{"formula": "CaMg8Ag4", "sg": "I4/mmm", "case": "(001) surface", "xc": "r²SCAN", "E_surf [J/m2]": 0.9}
{"formula": "orthorhombic Cs1 Se3", "sg": "Pbca", "case": "temperature: 300", "xc": "Boltzmann equation in PET-MAD, on a structure that the potential relaxed and DFT didn't", "mean frequency-normalised phonon linewidth at 300 K from MLIP-based Boltzmann transport [%]": 18.52}